InMnF<sub>3</sub> (Ama2, #40) by r2SCAN+rVV10 (remark: not the ground state; doubtful: it relaxed to a cell whose proportions differ from the given one's by over 8%) => net spin moment 1.0 μ_B/atom
Rb<sub>2</sub>PuCl<sub>6</sub> (P-3m1, #164), (10-10) slab, 6.3 Å film by PBEsol+U => net spin moment 0.4 μ_B/atom
WTi<sub>2</sub>O<sub>6</sub>, (10-10) film, about 13 Å thick (on the ordered crystal's own axes), with Mo for the outermost Ti by MS0 => net spin moment 0.1 μ_B/atom
ZrIrFe (Imma, #74) by PBEsol => net spin moment 0.6 μ_B/atom
HoTl<sub>3</sub> (Pm-3m, #221) by PBEsol => net spin moment 0.9 μ_B/atom
RbMn<sub>5</sub>S<sub>8</sub> (C2/m, #12) by PBEsol => net spin moment 0.8 μ_B/atom
AgCuF6 (R-3), (11-20) surface, 10.5 Å film by HSE06 => net spin moment 0.0 μ_B/atom
Zr<sub>3</sub>Fe<sub>2</sub>Ir (P4/mmm, #123) by SOGGA => net spin moment 0.2 μ_B/atom
SrMg2Ir2, (100) film, about 11 Å thick (on the ordered crystal's own axes), with Co for the outermost Ir by PBEsol => net spin moment 0.2 μ_B/atom
Ni<sub>6</sub>Co<sub>8</sub>AlRu (I4/mmm, #139) by SOGGA => net spin moment 0.9 μ_B/atom
perovskite InCrO<sub>3</sub>, (001) slab, 10.3 Å film by r2SCAN+rVV10 (remark: not the ground state) => net spin moment 0.6 μ_B/atom
MnCu<sub>2</sub>Zn<sub>6</sub> (C2/m, #12), (010) slab, 7.6 Å film by PBEsol (remark: not the ground state) => net spin moment 0.4 μ_B/atom
Rh<sub>4</sub>Co<sub>6</sub>NiRu (P-1, #2) by HSE12s (remark: doubtful: the cell isn't fully relaxed) => net spin moment 1.8 μ_B/atom
Cs<sub>2</sub>NaFeCl<sub>6</sub> double perovskite (Fm-3m, #225), (110) slab, 10.9 Å film by PBEsol => net spin moment 0.5 μ_B/atom
Ru<sub>2</sub>RhCo<sub>3</sub> (P3m1, #156), (11-20) slab, 7.9 Å film by r2SCAN => net spin moment 1.2 μ_B/atom
MgMnPd<sub>6</sub> (I4mm, #107) by v2-sregTM => net spin moment 0.6 μ_B/atom
MoGaO<sub>3</sub> (C2/c, #15), (001) slab, 7.8 Å film by LDA (remark: not the ground state) => net spin moment 0.3 μ_B/atom
RuCo<sub>2</sub>PtAl<sub>4</sub> (R-3m, #166), (11-20) slab, 4.1 Å film by r2SCAN => net spin moment 0.3 μ_B/atom
Co2PtNi4 (Imm2), (100) surface, 5.1 Å film by r2SCAN => net spin moment 1.1 μ_B/atom
Fe3CoB4 (Cm) by LDA => net spin moment 0.3 μ_B/atom
Mn<sub>2</sub>Fe<sub>10</sub>Pt<sub>2</sub>CoNi (Imm2, #44) by PBEsol => net spin moment 2.2 μ_B/atom
NiFe<sub>2</sub>Se<sub>4</sub> (C2/m, #12), (001) slab, 5.2 Å film by LDA => net spin moment 0.1 μ_B/atom
Ta<sub>2</sub>RuCo<sub>3</sub>Ni<sub>2</sub> (Cmmm, #65) by PBEsol => net spin moment 0.2 μ_B/atom
Co<sub>3</sub>PtPd (R3m, #160), (11-20) slab, 7.9 Å film by optPBE-vdW => net spin moment 1.2 μ_B/atom
Fe<sub>2</sub>CoNi<sub>3</sub> (P-3m1, #164) by PBEsol+SOC => net spin moment 1.4 μ_B/atom
Mg<sub>4</sub>MnSTe<sub>4</sub> (I-4, #82), (100) slab, 9.8 Å film by PBEsol => net spin moment 0.5 μ_B/atom
W<sub>2</sub>Mo<sub>2</sub>Co (Cm, #8) by r2SCAN => net spin moment 0.4 μ_B/atom
Cr<sub>2</sub>TaNbC<sub>4</sub> (R-3m, #166), (11-20) slab, 6.1 Å film by r2SCAN => net spin moment 0.7 μ_B/atom
Ru<sub>4</sub>Co<sub>3</sub>Au<sub>2</sub> (Fmm2, #42) by PBEsol (remark: not the ground state) => net spin moment 0.4 μ_B/atom
MnAlSi (I4mm), (110) surface, 10.6 Å film by optPBE-vdW => net spin moment 0.3 μ_B/atom
Heusler NbCo2Al (Fm-3m) by rSCAN => net spin moment 0.5 μ_B/atom; vs measured: saturation moment per atom = 0.338 μB (L2_1)
CeScSb (I4/mmm, #139), (001) slab, 8.1 Å film by PBEsol => net spin moment 0.8 μ_B/atom